First-principles data

| formula | space group | theory | result |
|---|---|---|---|
| Rb2LiTlF6 | Fm-3m | HSE | computed Eg (direct) 5.55 eV; computed fundamental gap including spin–orbit effects 5.53 eV; volumetric mass density 5.23 g/cm^3; E_hull (compound itself excluded from the hull) 8 meV per atom |
| RbTaB2O6 | Pmn21 | r²SCAN | volumetric mass density 4.56 g/cm^3; E_hull (compound itself excluded from the hull) -9 meV per atom; crystal binding energy relative to isolated atoms 6.59 eV per atom |